According to r2SCANh, Mg₈PdCd₇Si₁₆P₃₂ (space group P-4) has a calculated band gap with SOC of 1.06 eV, a crystal density of 3.16 g/cc and an energy above the convex hull of competing phases of 18 meV atom⁻¹. At the HSE level, (NH₄)₄Rb₄NaCd₆InF₂₄ (space group P-1) shows a calculated band gap with SOC of 5.28 eV. According to HSE, YIn₇O₁₂ (space group R-3) has a calculated band gap with SOC of 2.97 eV. At the HSE level, K₁₅Al₁₇Se₃₂ (space group P1) shows a calculated band gap with SOC of 3.13 eV.